DFT results

1. baddeleyite-type hafnium oxide, substitutional Mn on the Hf site, N↑ − N↓ equivalent to 4 μB at q = -1 and 5 μB at q = -2: HISS (remark: such values missed their lab check) free-to-bound emission linewidth at 0 K (electron capture in charge state -1) 0.70 eV